crystal  system  functional  remark  isotropic ¹⁹⁵Pt hyperfine coupling constant A_iso [MHz]
GaAs  point defect Pt(Ga), charge -2, spin 1/2, about Cs symmetry, nucleus: Pt with 4 As at 2.41 to 2.42 Å, part of the defect and with the most spin  HSE06 hybrid DFT  transition-metal guests' couplings missed their lab check; much of the isotropic part may be the PAW potential's error; the orbital term is left out, and may be large  -168
3C-SiC  point defect Pt(Si), 3C polytype, charge -1, spin 3/2, about Td symmetry, nucleus: Pt with 4 C at 2.07 Å, part of the defect and with the most spin  HSE06 hybrid DFT  transition-metal guests' couplings missed their lab check; much of the isotropic part may be the PAW potential's error; the orbital term is left out, and may be large  -496